{"formula": "amorphous InGaZnO4 generated with a cooling rate of 270 K/ps", "case": "Zn atom (bonded to 4 O; 2.95 Å from the defect) at an O vacancy (charge +2; the missing O was bonded to 2 In and 2 Zn; nearest metals In at 2.2 Å, In at 2.4 Å, Zn at 2.7 Å, Zn at 2.9 Å and Zn at 3.1 Å)", "xc": "LAK on r²SCAN geometries", "remark": "such values missed their lab check; a learned potential made the glass", "electric quadrupole interaction constant C_Q(⁶⁷Zn) [MHz]": 24.6}
{"formula": "amorphous In-Ga-Zn oxide (In:Ga:Zn = 3:1:2)", "case": "Zn atom (bonded to 4 O at 1.91 to 2.09 Å), defect-free, quenched sample 7", "xc": "LAK on r²SCAN geometries", "remark": "such values missed their lab check; a learned potential made the glass; the sign means little, as η is near 1", "electric quadrupole interaction constant C_Q(⁶⁷Zn) [MHz]": 22.8}
{"formula": "amorphous 2:2:1 indium-gallium-zinc oxide", "case": "Zn atom (neighbours O at 1.89 and 1.97 Å; H at 1.59 Å; nearest metal Ga at 3.01 Å; 1.59 Å from the defect) at interstitial H (charge -1; as H on metal; nearest metals Zn at 1.6 Å, In at 2.3 Å, In at 2.6 Å, Ga at 3.4 Å and In at 3.6 Å)", "xc": "HSE06 on r²SCAN geometries", "remark": "such values missed their lab check; a learned potential made the glass; usually not the lowest form at this charge", "electric quadrupole interaction constant C_Q(⁶⁷Zn) [MHz]": 54.5, "EFG asymmetry parameter η": 0.26}
{"formula": "amorphous oxide of Ga and Zn in the atomic ratio 1:5", "case": "Zn atom (bonded to 3 O; to 4 O without the defect; 2.69 Å from the defect) at an O vacancy (charge +2; the missing O was bonded to 1 Ga and 3 Zn; nearest metals Zn at 2.3 Å, Zn at 2.4 Å, Ga at 2.7 Å, Zn at 2.7 Å and Zn at 3.2 Å)", "xc": "r²SCAN", "remark": "such values missed their lab check; a learned potential made the glass", "electric quadrupole interaction constant C_Q(⁶⁷Zn) [MHz]": 51.3, "EFG asymmetry parameter η": 0.38}